Computed values

Rh3NiZn4 [P4/mmm] by r2SCAN+SOC => density of states N(E) averaged over approximately E_F ± 0.4 eV 0.557 states/eV per atom
rhombohedral NbZr₃Hf₃N₈ [R3̄m] by hybrid DFT (HSE06) => density of states N(E) averaged over approximately E_F ± 0.4 eV 0.256 states/eV per atom
Au3Ag2In3 [C2/m], Sn substituting for In (next to 4 Ag and 6 Au), 1 in 9 by r2SCAN+SOC => density of states N(E) averaged over approximately E_F ± 0.4 eV 0.293 states/eV per atom
tetragonal RuSrSi₃ [I4mm], As_Si (4-fold site), site fraction 1/27 by hybrid DFT (HSE06) => density of states N(E) averaged over approximately E_F ± 0.4 eV 0.401 states/eV per atom